{"compound": "a free-standing (100) film of 6 cation layers cut from polar orthorhombic (Pca21) HfO2", "system": "polar axis c, 1×2 cell, bare, doped with 1 Zr for Hf per 51 Å² cell, dopants in the second cation layer", "method": "PBEsol on r²SCAN+rVV10 geometries", "remark": "the same calculation in r2SCAN+rVV10 missed its lab check", "segregation energy from the film's middle (negative if favorable) [eV per Zr]": -0.015}